Simulation summary

compound; symmetry; system; functional; remark; result
Rb2PdAgF6; I4/mmm; neutral F vacancy (site 2 of 2), 30-atom cell; DFT-HSE06; doubtful: the run may have ended in a false, metastable or unconverged electronic or spin state; average DOS within approximately ±0.4 eV of the Fermi level 0.141 states/eV per atom
Rh₂TiSi; I4/mmm; neutral antisite Ti on the Rh sublattice, 32-atom cell, from the pure elements; DFT-r2SCAN; -; formation energy E_f 0.96 eV
CaCl2; -; (101) film, about 14 Å thick; optB88-vdW; -; E_vac − E_VBM 7.21 eV
Pd₆Ba₂BAs; R3̄m; P replacing B, 1 in 4; DFT-HSE06; -; average DOS within approximately ±0.4 eV of the Fermi level 0.388 states/eV per atom
Mo₅B₂P; Fmmm; As replacing P, 1 in 4; DFT-PBEsol; -; substitution energy E_sub 1.24 eV
Bi₂YbO₄Br; P4/mmm; -; mTASK; -; average DOS within approximately ±0.4 eV of the Fermi level 0.349 states/eV per atom
HfAg₂BaSe₄; I222; -; DFT-HSE06; -; "length of lattice vector a 6.894 Å; length of lattice vector b 7.758 Å; unit-cell edge length c 8.583 Å; calculated density 6.131 g/cm³; average distance from each atom to its closest neighbor 2.645 Å; minimum interatomic distance 2.515 Å"
Hf₅Ge₄; P6₃/mcm; neutral Hf vacancy (8-fold site), 36-atom cell, Ge-rich; N12; -; formation energy E_f 1.43 eV
Cu₇SrO₁₂; Im3̄; C replacing O, 1 in 24; DFT-PBEsol; doubtful; substitution energy E_sub 2.38 eV
CdCu₂SiS₂Se₂; Fmm2; Sb replacing Se, 1 in 8; DFT-HSE06; -; substitution energy E_sub 2.10 eV
Zn₂Ni₃Mn (101̄0) surface; P3̄m1; 3.5 Å film; PBEsol+DMFT; -; "highest long-lived on-site d-electron moment in the paramagnetic (PM) phase 3.902 μ_B; maximum short-time (τ = 0) d-shell moment 3.982 μ_B"
fergusonite LaNbO4; C2/c; Y substituting for La, 1 in 4; DFT-HSE06; doubtful: it includes the strain energy of another functional's geometry; substitution energy E_sub 0.01 eV
AlGaAs₂; Pm; -; M05; -; "calculated largest energy gap near the Fermi level 2.880 eV; calculated ε(lowest unoccupied) − ε(highest occupied) 2.880 eV"
NiHfY (101) surface; P4/nmm; 14.6 Å film; r2SCAN+rVV10; doubtful: it includes the strain energy of another functional's geometry; E_surf 1.87 J m-2
Ir₅WV₄ (110) surface; P4/mmm; 5.8 Å film; HISS; -; calculated band-gap energy 0.00 eV
Cu12AlAg3; Immm; -; DFT-r2SCAN; -; E_f 0.02 eV atom⁻¹